Computed values

At the r²SCAN+rVV10 level, MoCl5 adsorbed on a full inhibitor layer of benzaldehyde (bound by benzaldehyde → C7H5O* + ½ H2; 2.0 per nm²) on bare W(110) surface (1.48 nm² supercell) shows a shortest distance from the molecule's Cl to the surface's W of 2.51 Å, a height of the precursor's Mo above the undisturbed layer's top heavy atom of 2.6 Å and a net Bader charge of the adsorbed molecule of -0.75 e.